Simulation summary

Compound; Symmetry; System; Functional; Remark; Result
4H-SiC; -; complex of a chlorine-for-carbon substitution and an interstitial hydrogen atom, global-minimum configuration found for each charge state; r2SCAN meta-GGA; not checked against measurements; "relaxation volume in charge state 0 15.2 Å³; rate of change of formation energy with (001) in-plane biaxial tensile strain at charge 0 -411 meV/%; rate of change of the formation energy with uniaxial-stress tensile strain along [100], q = 0, lowest value over orientations -179 meV/%; strain derivative of the defect formation energy for uniaxial stress along [100] (tensile strain positive), charge state 0, maximum over defect orientations -135 meV/%"
monoclinic ZrO2; P21/c; Ca on Zr's site, in its lowest form at each charge; HSE06 hybrid DFT; not checked against measurements; "trace of the relaxation volume tensor for q = -2, EF at the VBM 7.8 Å³; relaxation volume for q = -2, EF at the CBM 9.0 Å³; slope of defect formation energy vs. (001) biaxial tensile strain, charge state -2, Fermi level at VBM -223 meV/%; first derivative of the defect formation energy with respect to tensile strain, [100] uniaxial stress, q = -2, Fermi level pinned at the top of the valence band -117 meV/%"
Al₃Y; P6₃/mmc, no. 194; yttrium-site vacancy; r2SCAN meta-GGA; -; "relaxation volume in a 288-site supercell -13.2 Å³; shortest vacancy–Al distance 2.88 Å"
AlN; -; interstitial boron atom, in the most stable geometry along its diffusion pathway; HSE06 hybrid DFT; not checked against measurements; "trace of the relaxation volume tensor for q = +3, EF at the VBM 8.6 Å³; relaxation volume for q = +3, EF at the CBM 29.6 Å³"